Simulation summary

Formula, Space group, Case, experiment, Functional, Remark, Result
ordered Zr0.5Ti0.5Si, P21/m, -, -, SevenNet-l3i5 (machine-learned potential), -, elastic Debye temperature 502.7 K
SnZrTiS6, Cm, -, -, rVV10, -, electron effective mass 0.72 electron masses
BaSrFe2O6, Fm-3m, -, -, DFT (LDA), doubtful: it includes the strain energy of another functional's geometry, energy of mixing from BaFeO3 and SrFeO3 in the Pm-3m structure 10.77 meV/atom
SnLiRbCl6, P312, pressure: 3 GPa, -, DFT-PBEsol, -, lowest optical phonon at the zone centre (negative if imaginary) 27.20 cm⁻¹; mean electronic relative permittivity 3.047; long-wavelength refractive index (mean over directions) 1.746; birefringence (extraordinary less ordinary index) -0.072
β-Nb2C, -, -, Nb2C (phase not stated): formation enthalpy = -194.97 kJ/mol (298 K), mBEEF, -, formation energy -0.54 eV per atom
Li2BeSiTe4, I-4, at 6 GPa, -, DFT-PBEsol, -, lowest optical phonon at the zone centre (negative if imaginary) 35.83 cm⁻¹
MnTi4Hf, C2/m, -, -, DFT-r2SCAN, -, volume 16.6 Å³ per atom
RuZr5, Cmmm, -, -, DFT-HSE06, without LO-TO splitting, highest zone-center phonon 204 cm⁻¹
Ge2S3Se, Pm, +2% biaxial strain in the (100) plane, -, DFT (LDA), -, lowest optical phonon at the zone centre (negative if imaginary) 95.25 cm⁻¹
RuWV4, Cmmm, "(001) plane strained biaxially by -3%, remaining dimensions unchanged", -, DFT-PBEsol, -, calculated band gap 0.00 eV
ordered Mg0.5Zn0.5S0.5Se0.25Te0.25, Pm, -, -, DFT-PBEsol, -, bulk modulus 56 GPa
CuLuO2, R-3m, "(10-10) plane strained biaxially by +2%, remaining dimensions unchanged", -, DFT-HSE06, -, calculated band gap 3.62 eV